Simulation summary

monoclinic As₃Se₂ [C2/m] by MS-B86bl => density of states within about 0.4 eV of the Fermi energy 0.382 states/eV per atom
orthorhombic Ag-Ga-Sn compound Ag₁₄GaSn [Amm2] by DFT-r2SCAN => density of states within about 0.4 eV of the Fermi energy 0.271 states/eV per atom
Co2AuTe4 [I41/amd], Br substituting for Te, 1 in 16 by vdW-DF3-opt1 => density of states within about 0.4 eV of the Fermi energy 0.455 states/eV per atom
tetragonal Sr₂Cu₄GeAs₃ [P-4m2], neutral vacant Cu site (Va_Cu) (site 3 of 3), 30-atom supercell by DFT-r2SCAN => density of states within about 0.4 eV of the Fermi energy 0.330 states/eV per atom
rhombohedral titanium vanadium carbide Ti₇VC₄ [R3m], neutral vacant C site (Va_C) (next to 6 Ti), 24-atom supercell by DFT (LDA) => density of states within about 0.4 eV of the Fermi energy 0.806 states/eV per atom
tetragonal Ti-Mo-Ru compound Ti₂MoRu [P4/mmm] by r2SCAN+D3(BJ)-ATM+SOC => density of states within about 0.4 eV of the Fermi energy 0.827 states/eV per atom
tetragonal Ag-Sn compound Ag₄Sn [I4/m] by DFT (LDA) => density of states within about 0.4 eV of the Fermi energy 0.308 states/eV per atom
Mg14CuAl [P-6m2], neutral Al interstitial, 48-atom cell by DFT (LDA) => density of states within about 0.4 eV of the Fermi energy 0.339 states/eV per atom
tetragonal Ti-Mo-Cu compound TiMoCu [P4/nmm], Zr at the Ti position (Zr_Ti), sublattice concentration 1/8 by HSE12 => density of states within about 0.4 eV of the Fermi energy 0.360 states/eV per atom
rhombohedral molybdenum thallium sulfide Mo₆TlS₈ [R-3] by GFN1-xTB (tight binding) => density of states within about 0.4 eV of the Fermi energy 1.013 states/eV per atom
L12 PdCu3 [Pm-3m], Au substituting for Pd, 1 in 8 by HSEsol => density of states within about 0.4 eV of the Fermi energy 0.212 states/eV per atom
Sc3RuGa2Zn3 [P-62m] by r2SCAN+SOC => density of states within about 0.4 eV of the Fermi energy 0.732 states/eV per atom
cubic Fe-Co compound FeCo₇ [Fm-3m], Mo at the Fe position (Mo_Fe), sublattice concentration 1/4 by DFT-r2SCAN => density of states within about 0.4 eV of the Fermi energy 0.695 states/eV per atom, spin polarization near the Fermi level -53.13 %, cell spin magnetic moment 57.18 μB, largest atomic spin magnetic moment 2.946 μB
tetragonal Ca-Cu-Zn-Al compound Ca₂Cu₄Zn₃Al [P-4m2] by vdW-DF-C09 => density of states within about 0.4 eV of the Fermi energy 0.435 states/eV per atom
trigonal Ca-Rh-Pt compound Ca₆RhPt [P-31c], neutral antisite Pt on the Rh sublattice (Pt_Rh), 32-atom supercell by r2SCAN+SOC => density of states within about 0.4 eV of the Fermi energy 0.549 states/eV per atom
rhombohedral palladium nickel selenide PdNi₃Se₆ [R3], neutral vacant Se site (Va_Se) (site 2 of 2), 30-atom supercell by HSE12s => density of states within about 0.4 eV of the Fermi energy 0.385 states/eV per atom
monoclinic Mn-Fe-Co compound MnFe₃Co₁₀ [Pm] by DFT-HSE06 => density of states within about 0.4 eV of the Fermi energy 0.290 states/eV per atom, spin polarization near the Fermi level -27.71 %, largest atomic spin magnetic moment 3.506 μB
Si3GeSn2 [P3m1], neutral Si vacancy (site 6 of 6), 36-atom cell by vdW-DF3-opt1 (remark: doubtful: a label or description may not fit the structure that was computed) => density of states within about 0.4 eV of the Fermi energy 0.231 states/eV per atom
orthorhombic iridium nickel silicide Ir₃NiSi₂ [Pmc2₁], Al at the Si position (Al_Si) (next to 9 Ir and 1 Ni), sublattice concentration 1/8 by BEEF-vdW => density of states within about 0.4 eV of the Fermi energy 0.617 states/eV per atom
Ta3Sn [Pm-3n], Cr substituting for Sn, 1 in 8 by GAM => density of states within about 0.4 eV of the Fermi energy 0.921 states/eV per atom
tetragonal Ag-Cu-Sn compound Ag₂CuSn [P4/mmm] by DFT-r2SCAN => density of states within about 0.4 eV of the Fermi energy 0.280 states/eV per atom
hexagonal Ti₄GaSiC₂ [P-6m2], Hg at the Ga position (Hg_Ga), sublattice concentration 1/4 by WC => density of states within about 0.4 eV of the Fermi energy 0.395 states/eV per atom
hexagonal Zr-Ir-Sn compound ZrIrSn [P-62c] by DFT-HSE06 => density of states within about 0.4 eV of the Fermi energy 0.265 states/eV per atom
hexagonal NbMoSe₂Te₂ [P-6m2], Bi at the Te position (Bi_Te), sublattice concentration 1/8 by DFT (LDA) (remark: doubtful: the cells may differ in a second way, such as a distortion that only some of them made, so their differences needn't come from the stated change) => density of states within about 0.4 eV of the Fermi energy 0.606 states/eV per atom
tetragonal V-Al compound V₅Al₄ [I4/mmm], Nb at the vanadium position (Nb_V) (next to 6 Al and 6 V), sublattice concentration 1/15 by DFT-PBEsol => density of states within about 0.4 eV of the Fermi energy 0.691 states/eV per atom
tetragonal Nb-Ni-Al compound NbNi₄Al₅ [P4/mmm], neutral vacant Nb site (Va_Nb), 40-atom supercell by DFT-PBEsol => density of states within about 0.4 eV of the Fermi energy 0.434 states/eV per atom
hexagonal diiron silicide [P-62m], Os at the Fe position (Os_Fe) (13-fold site), sublattice concentration 1/18 by DFT-r2SCAN => density of states within about 0.4 eV of the Fermi energy 0.462 states/eV per atom, spin polarization near the Fermi level -58.33 %, cell spin magnetic moment 37.97 μB, largest atomic spin magnetic moment 2.627 μB
orthorhombic Ca-Zn compound Ca₃Zn [Pnma] by OFR2 => density of states within about 0.4 eV of the Fermi energy 1.022 states/eV per atom
trigonal Fe-Co-Pd compound Fe₂Co₃Pd [P3m1], Ni at the Co position (Ni_Co) (site 3 of 3), 8.33% Ni-doped by DFT-r2SCAN => density of states within about 0.4 eV of the Fermi energy 0.826 states/eV per atom, spin polarization near the Fermi level -69.51 %, cell spin magnetic moment 43.59 μB, largest atomic spin magnetic moment 2.882 μB
L11 PtCu [R-3m], Ti substituting for Cu, 1 in 16 by r2SCAN+SOC => density of states within about 0.4 eV of the Fermi energy 0.472 states/eV per atom
monoclinic Sc₄PAsSb₂ [P2/m] by DFT-r2SCAN => density of states within about 0.4 eV of the Fermi energy 0.188 states/eV per atom
HfZr3NbN5 [Cm], C substituting for N (site 5 of 5), 1 in 15 by DFT-r2SCAN => density of states within about 0.4 eV of the Fermi energy 0.322 states/eV per atom